Simulation summary

LC-ωPBE-D3(BJ)/SMD//B3LYP-D4 gives the wet-etch scission of the Si-O bond in the silicon oxynitride cluster Si(NH2)2(OH)-OSiH3 by HF plus HCl (3 further explicit waters, etchant at 1 mol/L, its parts already together, associative path) (remark: this method missed its lab check) a ΔG‡ of TS4 measured from the separated reactants (Si–O bond-forming step, 25 °C) of -87.5 kJ/mol, a ΔG for forming the fourth intermediate, an adduct, from the isolated reactants at 25 °C of -105.6 kJ/mol, a G(fifth intermediate, adduct) − G(separated reactants) at 25 °C of -90.1 kJ/mol, a Gibbs free energy of intermediate 6 (adduct) relative to the separated reactants at 25 °C of -79.8 kJ/mol, a ΔG(TS7) vs. separated reactants, Si–O bond breaking, T = 25 °C of -71.9 kJ/mol and a product-complex free energy at 25 °C, referenced to the free reactants of -100.6 kJ/mol.

ωB97M-V/C-PCM//B3LYP-D4 predicts that the cleavage of the Si-N bond in Si(NH2)F2-NHSiH3 (Si3N4 cluster model) by aqueous HF in the presence of HCl (3 further explicit waters, etchant at 1 mol/L, its parts already together, associative path) (remark: this method missed its lab check) has a free-energy change at 25 °C on going from the separated reactants to the fourth transition state (in which Si–N breaks and H is transferred) of -49.4 kJ/mol and a product-complex free energy at 25 °C, referenced to the free reactants of -116.0 kJ/mol.

LC-ωPBE-D3(BJ)/SMD//B3LYP-D4 gives the cleavage of the Si-N bond in Si(NHSiH3)(NH2)2-NH2 (Si3N4 cluster model) by aqueous HF in the presence of H3PO4 (3 further explicit waters, etchant at 1 mol/L, its parts already together, associative path) (remark: this method missed its lab check) a free-energy change at 25 °C on going from the separated reactants to the fourth transition state (in which Si–O breaks and H is transferred) of -32.7 kJ/mol, a ΔG for forming the fourth intermediate, an adduct, from the isolated reactants at 25 °C of -94.0 kJ/mol, a G(TS5, Si–N cleavage) − G(separated reactants) at 25 °C of -53.9 kJ/mol and a product-complex free energy at 25 °C, referenced to the free reactants of -134.2 kJ/mol.

ωB97M-V/C-PCM//B3LYP-D4 predicts that the splitting of the Si–Si bond of the SiGe model cluster SiF3-Si(SiH3)2GeH3 on reaction with the F⁻ anion under aqueous conditions (3 further explicit waters, etchant at 1 mol/L, associative path) (remark: this method missed its lab check; in ωB97M-V/SMD it lies below a neighboring minimum, so is no barrier from that side) has a G(TS4) − G(separated reactants) at 25 °C (TS4 involving 2 H transfers) of -4.6 kJ/mol.

PBE0-D3(BJ)/SMD//B3LYP-D4 gives Si–O bond cleavage in SiF3-OGa(OH)2(H2O) (gallium silicate cluster model) by HF in aqueous solution (3 further explicit waters, etchant at 1 mol/L, associative path) (remark: this method missed its lab check; in ωB97M-V/SMD it lies below a neighboring minimum, so is no barrier from that side; includes the metal's uptake of water; the metal may hold too few waters; forms with a further bridge, which can be much lower, were left out) a ΔG(isolated reactants → H-transfer TS4) at 25 °C of -21.1 kJ/mol.

PBE0-D3(BJ)/SMD//B3LYP-D4 gives the aqueous reaction of water with the SiCN model cluster Si(NH2)3-N(CH3)SiH3 that breaks the Si–N bond (3 further explicit waters, in pure water, associative path) (remark: this method missed its lab check; in ωB97M-V/SMD it lies below a neighboring minimum, so is no barrier from that side) a ΔG(isolated reactants → H-transfer TS4) at 25 °C of 23.3 kJ/mol.

r2SCAN-D4/SMD//B3LYP-D4 gives Ge–N bond cleavage in GeF3-NH2 (a cluster model of an oxidized germanium nitride surface) by HF in aqueous solution (3 further explicit waters, etchant at 1 mol/L, associative path) (remark: this method missed its lab check) a G(TS4) − G(separated reactants), Ge-N breaks, 3 H transfers, 25 °C of -22.1 kJ/mol and a product-complex free energy at 25 °C, referenced to the free reactants of -107.2 kJ/mol.

ωB97M-V/SMD//B3LYP-D4 predicts that the aqueous etch step in which the Si-O bond of the Ga-silicate cluster SiF3-OGa(OH)2(H2O) is acid-hydrolyzed with H3O⁺ (3 further explicit waters, etchant at 1 mol/L, associative path) (remark: this method missed its lab check; includes the metal's uptake of water; the metal may hold too few waters; forms with a further bridge, which can be much lower, were left out) has a free-energy change at 25 °C on going from the separated reactants to the fourth transition state (in which Si–O breaks and H is transferred) of 17.2 kJ/mol and a product-complex free energy at 25 °C, referenced to the free reactants of -15.1 kJ/mol.